Simulation summary

HSE06 predicts that AuNa₃O (Pm3̄m) has a computed bandgap of 1.81 eV.
r²SCAN gives BiCl₆Cs₂Tl (Fm3̄m) a computed bandgap of 2.38 eV.
HSE06 gives Ba2TiO4 (Cmcm) a computed bandgap of 3.63 eV.
r²SCAN gives Be₄NaO₇Sb (F4̄3m) a computed bandgap of 3.71 eV.